First-principles data

## cubic Y2O3, Zr at the Y position next to Ca at the Y position, charge -1, spin 1/2, on the Y site with 6 O at a mean 2.28 Å and the Y site with 6 O at a mean 2.28 Å, about C1 symmetry, nucleus: Y with 6 O at 2.24 to 2.37 Å, 3.81 Å from the atom with the most spin
PBEsol on HSE06 geometries results
remark: hardly checked against measurements for such a metal; the orbital term is left out, and may be large; the isotropic part lacks core polarization
⁸⁹Y isotropic hyperfine coupling constant: -14.8 MHz
⁸⁹Y uniaxial hyperfine constant (A∥ − a_iso)/2: -2.15 MHz